Cs2RbAg2GaS4 in P2_1/c, no. 14, temperature: 300
functional: Boltzmann equation in PET-MAD, on a structure that the potential relaxed and DFT didn't
fractional contribution of the wave-like channel to κph at room temperature from the BTE using a machine-learning potential (MLP): 50.69 %
proportion of heat-carrying phonon scattering due to 4-phonon interactions at room temperature (Peierls-Boltzmann equation, machine-learning force field): 13.1 %
Λ at κ_cum/κL = 0.5 (MLP-based phonon BTE, 300 K): 4.5 nm
BTE-calculated a-axis lattice thermal conductivity κL at room temperature using a machine learning potential (MLP): 0.30 W/m-K
b-axis lattice thermal conductivity at room temperature (machine-learned interatomic potential, phonon BTE): 0.29 W/m-K
κL,c(300 K) from MLIP + phonon BTE: 0.22 W/m-K